Simulation summary

We ran PBEsol ΔSCF on r2SCAN+rVV10 geometries on a Zr atom (in a molecule with no bond to the surface; bonded to 3 N and 5 C) of intact adsorbed ZrCp(NMe2)3 on α-cristobalite SiO2(101) slab terminated by 2.4 Me3SiO and 2.4 OH groups per nm² of surface (surface concentration Γ = 0.61 nm⁻²) (remark: not checked against measurements; one of several forms of this termination; less sure for a transition metal in a compound) and found that its Zr 3d5/2 core-level binding-energy shift relative to Zr bonded to 3 N and 5 C in gaseous ZrCp(NMe2)3 is -0.76 eV.
We ran RPBE ΔSCF on r2SCAN+rVV10 geometries on a Zr atom (bonded to 4 Cl, and to 4 W of the surface) of intact adsorbed ZrCl4 on clean W(110) (surface concentration Γ = 0.88 nm⁻²) (remark: not checked against measurements; partly dissociated, with a bond stretched by over 18%; less sure for a transition metal in a compound) and found that its shift in Zr 3d5/2 core ionisation energy (binding energy plus adsorbate-free surface work function) relative to zirconium attached to 4 Cl in ZrCl4 gas is -4.71 eV.
We ran PBEsol ΔSCF on r2SCAN+rVV10 geometries on a surface Zr atom (bonded to 8 O; 1.9 Å below the adsorbate-free surface's top heavy atom) beside intact adsorbed BF3 on (-111)-oriented monoclinic ZrO2 after surface hydroxylation (4.5 × 10¹⁴ OH/cm² in bridging sites) (surface concentration Γ = 0.75 nm⁻²) (remark: its lab check passed, but had no case like this; a bond of the surface opens; less sure for a transition metal in a compound) and found that its ΔEB(Zr 3d5/2) relative to the substrate line is 0.24 eV.
When a Zr atom (in Cl3Zr; bonded to 3 Cl, and to 2 O of the surface) of the adsorbed product of the step O-H* + ZrCl4 → O-ZrCl3* + HCl on amorphous HfO2 with 6.7 OH groups/nm² (surface concentration Γ = 0.84 nm⁻²) is calculated with PBEsol ΔSCF on r2SCAN+rVV10 geometries (remark: not checked against measurements; one small patch, and a learned potential made the glass; the product may have lower forms; less sure for a transition metal in a compound), the Zr 3d5/2 binding energy shift relative to Zr bonded to 4 Cl in gas-phase ZrCl4 is -2.91 eV.
We ran HSE06 ΔSCF on r2SCAN+rVV10 geometries on a Zr atom (bonded to 3 N and 5 C) of intact adsorbed ZrCp(NMe2)3 on amorphous Al2O3 with 7.2 OH groups/nm² (surface concentration Γ = 0.45 nm⁻²) (remark: not checked against measurements; one small patch, and a learned potential made the glass; the surface is metastable, as it has a lower form; at best metastable, as a reacted form is lower; a bond of the surface opens; less sure for a transition metal in a compound) and found that its Zr 3d5/2 core-level binding-energy shift relative to Zr bonded to 3 N and 5 C in gaseous ZrCp(NMe2)3 is 0.93 eV.